First-principles data

| compound | case | theory | remark | d_min(Al-Ir) at the Al solute [angstrom] | Q_Bader(Al solute) [e] | on-site moment of the Al solute by Hirshfeld population analysis [Bohr magnetons] | volume of the Voronoi polyhedron around the Al solute [Å3] |
|---|---|---|---|---|---|---|---|
| Al at the Ir(111)/TiN(111) coincidence interface with Ti-terminated TiN | lowest-energy site, one solute atom per 1.02 nm², 16:13 surface unit cell match, twist angle 13.9°, TiN strain 0.8% and 0.8% | r2SCAN | an idealized interface, with no sites tried inside the TiN | 2.69 | 2.27 | 0.00 | 14.4 |